Q: What does r²SCAN give for a Ga atom (bonded to 4 O; 2.47 Å from the defect) at an O vacancy with one H 4.0 Å away (charge +1; as H on metal; the missing O was bonded to 3 Ga; the metals nearest to the vacant site are Ga at 1.7 Å, Ga at 2.1 Å, Ga at 2.4 Å, Ga at 3.0 Å and Ga at 3.4 Å) in a-Ga-Zn-O (cation ratio Ga:Zn = 5:1) (remark: not checked against measurements; a learned potential made the glass; includes a lasting rearrangement of the glass; without the cell's charged background, about 0.2 eV higher per unit of positive charge; with the core hole its sign may differ)?
A: The initial-state Ga 1s core-level binding energy shift relative to the Ga average in the defect-free film is -0.07 eV and the initial-state Ga 1s core-level binding energy shift relative to the same atom in the defect-free structure is -0.30 eV.